[r2SCAN+SOC] Sr3TeO4Br2 in Amm2: valence-band spin splitting = 12 meV, conduction band spin-splitting energy = 10 meV, spin-splitting strength α in the conduction band = 0.22 eV Å
[r2SCAN+SOC] rhombohedral yttrium oxide fluoride: valence-band spin splitting = 0.00 meV, k-linear spin-splitting coefficient of the valence band = 0.00 eV Å, conduction band spin-splitting energy = 0.00 meV, spin-splitting strength α in the conduction band = 0.00 eV Å
[r2SCAN+SOC] BiAgBaSe3 in P2_1/m: valence-band spin splitting = 0.00 meV, k-linear spin-splitting coefficient of the valence band = 0.00 eV Å, conduction band spin-splitting energy = 0.00 meV, spin-splitting strength α in the conduction band = 0.00 eV Å
[r2SCAN+SOC] SrSI in C2/m: valence-band spin splitting = 0.00 meV, k-linear spin-splitting coefficient of the valence band = 0.00 eV Å, conduction band spin-splitting energy = 0.00 meV, spin-splitting strength α in the conduction band = 0.00 eV Å
[r2SCAN+SOC] BeCa2P2 in Cmc2_1: valence-band spin splitting = 0.00 meV, k-linear spin-splitting coefficient of the valence band = 0.07 eV Å, conduction band spin-splitting energy = 1 meV
[r2SCAN+SOC] Bi3Ba4SbO12 in C2/m: valence-band spin splitting = 0.00 meV, k-linear spin-splitting coefficient of the valence band = 0.00 eV Å, conduction band spin-splitting energy = 0.00 meV, spin-splitting strength α in the conduction band = 0.00 eV Å
[r2SCAN+SOC] cubic perovskite AgMgF3 in Pm-3m: valence-band spin splitting = 0.00 meV, k-linear spin-splitting coefficient of the valence band = 0.00 eV Å, conduction band spin-splitting energy = 0.00 meV, spin-splitting strength α in the conduction band = 0.00 eV Å
[r2SCAN+SOC] NbBO4 in I-4: valence-band spin splitting = 0.00 meV, conduction band spin-splitting energy = 71 meV